Calculated properties

crystal & case & theory & remark & result \\
\hline
gaseous RuH(PhEt)(OH) & PhEt: ethylbenzene & ωB97X-D3(BJ) & - & dipole moment 3.47 D \\
aqueous cleavage of the In-O bond of In(OH)2(H2O)-OGa(OH)2(H2O) (a cluster model of an oxide of In, Ga, Zn or Sn, such as IGZO or ITO) by H2O2 (keeping its O-O bond) & 3 additional explicit water molecules, 1 M etchant, pathway in which the metal first binds the incoming group & B3LYP-D4/C-PCM & this method missed its lab check; the metal has fewer neighbors than in many solids, so may react far more easily than its film; the metal may hold too few waters; ωB97M-V's barriers on metals are below measured ones; forms with a further bridge, which can be much lower, were left out & Gibbs energy rise at 25 °C (between the two points that set ωB97M-V's barrier) 35.2 kJ/mol \\